TiSiO4 (Cmmm), niobium substituting for titanium, on 1 of 4 sublattice sites | DFT (PBE) | ΔE_sub: 1.3 eV
CoPtSi2 (Pmn2_1), silver substituting for platinum, on 1 of 8 sublattice sites | PET-MAD-S 1.6 (machine-learned potential) | ΔE_sub: 2.7 eV
A15 Mo3Si (Pm-3n), arsenic substituting for silicon, on 1 of 8 sublattice sites | MACE-MPA-0 (machine-learned potential) | ΔE_sub: 1.3 eV
rocksalt PbTe (Fm-3m), mercury substituting for lead, on 1 of 16 sublattice sites | DFT (PBEsol) (remark: doubtful: it includes the strain energy of another functional's geometry) | ΔE_sub: 1.0 eV
MoSeTe (P-6m2), As substituting for Se, 1 in 8 | DFT (PBE) (remark: doubtful: it includes the strain energy of another functional's geometry) | ΔE_sub: 1.2 eV
rocksalt LiCl (Fm-3m), sulfur substituting for chlorine, on 1 of 27 sublattice sites | MACE-MPA-0+D3(BJ) (machine-learned potential) | ΔE_sub: 3.2 eV
BaTiO3 (Amm2), zirconium substituting for titanium, +0.5% biaxial strain in the (001) plane, 1/6 doping | DFT (PBE) (remark: doubtful) | ΔE_sub: -0.9 eV
FeNiB2 (Pmn2_1), carbon substituting for boron (next to 2 B, 3 Fe and 4 Ni), on 1 of 16 sublattice sites | r2SCAN+rVV10 (remark: doubtful: it includes the strain energy of another functional's geometry) | ΔE_sub: 1.6 eV
Cd2HgSTe2 (P3m1), arsenic substituting for tellurium (next to 1 Cd and 3 Hg), on 1 of 8 sublattice sites | r2SCAN meta-GGA | ΔE_sub: 0.9 eV
RbLi2H3 (P-3m1), Cd substituting for Li, 1 in 8 | RPBE (remark: doubtful: it includes the strain energy of another functional's geometry) | ΔE_sub: 2.0 eV
GaAl5Sb6 (P3m1), zinc substituting for aluminum (site 1 of 5), on 1 of 15 sublattice sites | PBEsol+D3 (remark: doubtful: it includes the strain energy of another functional's geometry) | ΔE_sub: 0.9 eV
In5AlP4As2 (P3m1), tellurium substituting for arsenic (next to 4 In), on 1 of 8 sublattice sites | PET-OMat-S (machine-learned potential) | ΔE_sub: 0.1 eV
orthorhombic LaScO3, bismuth substituting for lanthanum, on 1 of 8 sublattice sites | DFT-LDA (remark: doubtful: it includes the strain energy of another functional's geometry) | ΔE_sub: 6.1 eV
Ga7As4Sb3 (R3), selenium substituting for arsenic (site 2 of 2), on 1 of 8 sublattice sites | r2SCAN+rVV10 (remark: doubtful) | ΔE_sub: 0.3 eV
WMo3S4Te4 (P3m1), phosphorus substituting for sulfur (site 3 of 4), on 1 of 16 sublattice sites | r2SCAN meta-GGA (remark: doubtful: it includes the strain energy of another functional's geometry) | ΔE_sub: 1.4 eV
Sb2SSeTe (R3m), zinc substituting for antimony (3-fold site), on 1 of 14 sublattice sites | PET-OMat-S+D3(BJ) (machine-learned potential) | ΔE_sub: -0.5 eV
TaWN2 (Pmm2), chlorine substituting for nitrogen (next to 4 Ta and 2 W), on 1 of 16 sublattice sites | DFT (PBE) (remark: doubtful: it includes the strain energy of another functional's geometry) | ΔE_sub: 6.0 eV
ScGa2AlN4 (P-42m), germanium substituting for aluminum, on 1 of 4 sublattice sites | DFT (PBE) | ΔE_sub: 3.7 eV
zinc-blende HgSe (F-43m), Bi substituting for Se, 1 in 16 | r2SCAN meta-GGA | ΔE_sub: 1.6 eV
Sn3Se2Te (P-3m1), bismuth substituting for tellurium, on 1 of 4 sublattice sites | PET-OMAD-S (machine-learned potential) | ΔE_sub: 1.0 eV
wurtzite SiGe (P63mc), As substituting for Ge, 1 in 18 | DFT (PBE) | ΔE_sub: 0.5 eV
RuAl (R-3m), tin substituting for aluminum, -1.5% biaxial strain in the (111) plane, 1/16 doping | DFT (PBEsol) | ΔE_sub: 1.3 eV
ZnAl2O4 (Cmcm), indium substituting for zinc, on 1 of 6 sublattice sites | DFT (PBEsol) | ΔE_sub: 2.5 eV
ilmenite-type LiNbO3 (R-3), nitrogen substituting for oxygen, on 1 of 24 sublattice sites | r2SCAN+D3(BJ) (remark: doubtful: it includes the strain energy of another functional's geometry) | ΔE_sub: 5.4 eV